Simulation summary

Within PBEsol on r2SCAN geometries, dissolved Y in Au (Fm-3m) (remark: the same calculation in r2SCAN missed its lab check on differences between solutes) is found to have an equilibrium activation enthalpy of vacancy-assisted diffusion, with its most stable site as the zero of energy of 1.24 eV.